DFT results

compound	space group	case	theory	remark	result
bixbyite indium oxide	-	tellurium-on-oxygen substitution (Te_{O}), total magnetization (μB): 1 for q = +3, 0 for q = +2, metastable minimum for q = +2	r2SCAN meta-GGA	it has rearranged away from the named sites; one charge is never the lowest (negative U); this method missed its lab check	transition level above valence band (+3/+2) 1.05 eV; transition level below conduction band (+3/+2) 0.62 eV
Mg3CdTe4	P-43m, #215	phosphorus-on-cadmium substitution (P_{Cd}), alloy with an ordered atomic arrangement	HSE06 hybrid DFT	spin-orbit coupling matters here, and is left out; a charge may not be stable; the host's gap may be too narrow	transition level above valence band (+2/+1) 0.22 eV; transition level below conduction band (+2/+1) 2.53 eV; transition level above valence band (+1/0) 1.51 eV; transition level below conduction band (+1/0) 1.24 eV; transition level above valence band (0/-1) 1.52 eV; transition level below conduction band (0/-1) 1.24 eV
zinc-blende ZnS	F-43m, #216	sulfur on the zinc site (S_{Zn}), charge-state-specific ground-state geometry	HSE06 hybrid DFT	not checked against measurements	transition level above valence band (+1/0) 0.74 eV; pressure coefficient of the transition level's height above the valence band (+1/0) -36 meV/GPa; pressure coefficient of the transition level's depth below the conduction band (+1/0) 99 meV/GPa
O adatom defect in free-standing monolayer SnO	-	-	r2SCAN+rVV10	at one charge the adatom has sunk in, nearly as a split interstitial; such values missed their lab check	transition level above valence band (0/-2) 2.29 eV; transition level below conduction band (0/-2) 1.13 eV; transition level relative to the vacuum level (0/-2) -3.56 eV
HfSiO4	I41/amd	vanadium (V, which isn't a vacancy) on Hf's site, in its lowest form at each charge	r2SCAN meta-GGA	not checked against measurements	transition level above valence band (-1/-2) 4.44 eV; pressure coefficient of the transition level's height above the valence band (-1/-2) 45 meV/GPa; pressure coefficient of the transition level's depth below the conduction band (-1/-2) -20 meV/GPa
ferroelectric orthorhombic hafnium oxide	-	indium-on-hafnium substitution (In_{Hf}), total magnetic moment 2 μB for q = +1 and 1 μB for q = 0	HSE06 hybrid DFT	the same atoms are lower as another defect; the host itself traps this carrier about as well	transition level above valence band (+1/0) 0.47 eV; transition level below conduction band (+1/0) 5.61 eV
wurtzite ZnO	P63mc	Pb on Zn's site, net spin 1 μB at charge +1 and 0 μB at charge 0	r2SCAN meta-GGA	this method missed its lab check	transition level above valence band (+1/0) 0.59 eV; transition level below conduction band (+1/0) 0.66 eV
nearest-neighbor C_S–C_S pair on opposite sides of a free-standing 2H-WS2 monolayer	-	-	dielectric-dependent range-separated hybrid r2SCAN	such values missed their lab check	transition level above valence band (-1/-2) 2.48 eV; transition level below conduction band (-1/-2) 0.44 eV; transition level relative to the vacuum level (-1/-2) -3.95 eV